Computed values

tetragonal Pd5NiP (#123), (101) slab | r²SCAN | surface formation energy 1.5 J m-2
trigonal Ge2TeO6 (#162), (2-1-12) slab | r²SCAN | surface formation energy 0.6 J m-2
tetragonal SnNa4Te4 (#114), (001) slab | r²SCAN | surface formation energy 0.3 J m-2
monoclinic Mo2OF4 (#9), (310) slab | r2SCAN+U (remark: may be polar) | surface formation energy 1.0 J m-2
K12Ga5Ge7H41 (Pm), (210) surface | r²SCAN | surface formation energy 0.1 J m-2
monoclinic GaMn2Li2Te5 (#9), (20-1) slab | r²SCAN (remark: perhaps lowered by a distortion) | surface formation energy 0.3 J m-2
cubic IrRh4Zr (#216), (100) slab | r²SCAN (remark: perhaps lowered by a distortion) | surface formation energy 1.8 J m-2
Heusler SnTiCo2 (#225), (331) slab | GGA-PBEsol | surface formation energy 2.0 J m-2
trigonal Ga3CuCo (#156), (11-20) slab, spin polarization neglected | r²SCAN | surface formation energy 1.3 J m-2
cubic In2Tl4Se5 (#213), (111) slab | r2SCAN+rVV10 (remark: perhaps lowered by a distortion) | surface formation energy 0.2 J m-2
orthorhombic Cu3Ir7Ta30 (#47), (101) slab | r²SCAN | surface formation energy 3.0 J m-2
monoclinic Fe9Ge (#5), (100) slab | r²SCAN | surface formation energy 2.0 J m-2
cubic MoCo3N4 (#215), (111) slab, spin polarization neglected | GGA-PBEsol | surface formation energy 1.1 J m-2
monoclinic AlMn3Ti2 (#12), (11-1) slab | r²SCAN | surface formation energy 2.0 J m-2
MoCo (P21/m), (110) surface | r²SCAN | surface formation energy 2.8 J m-2
K2Na2VMo3O12 (Cc), (110) surface | r²SCAN (remark: may be polar) | surface formation energy 0.6 J m-2
trigonal Ni5P4 (#156), (10-12) slab, spin polarization neglected | r²SCAN (remark: perhaps lowered by a distortion) | surface formation energy 0.8 J m-2
rhombohedral Al2Ga2AuCu (#166), (01-18) slab | r²SCAN | surface formation energy 1.1 J m-2
ScRuIr5SnB (Imm2), (011) surface | r²SCAN | surface formation energy 2.2 J m-2
monoclinic V6Cu2O15 (#12), (401) slab | r²SCAN | surface formation energy 0.6 J m-2
monoclinic MnMoC (#10), (111) slab | r²SCAN | surface formation energy 2.4 J m-2
tetragonal Ni4TiP2 (#136), (221) slab | r²SCAN | surface formation energy 1.9 J m-2
orthorhombic FeLi2N2 (#72), (110) slab | GGA-PBEsol | surface formation energy 0.8 J m-2
Cu2NbSbO6 (C2/m), (11-1) surface | r²SCAN | surface formation energy 0.8 J m-2